purple plague [Fm-3m], He bound to the Al vacancy | r²SCAN (remark: not checked against measurements; a site further from the vacancy may bind it more) | common logarithm of the vacancy content per matrix atom that puts half of the He in He–vacancy complexes at 100 °C -1.7 | common logarithm of the vacancy content per matrix atom that puts half of the He in He–vacancy complexes at 400 °C -1.5 | common logarithm of the vacancy content per matrix atom that puts half of the He in He–vacancy complexes at 800 °C -1.4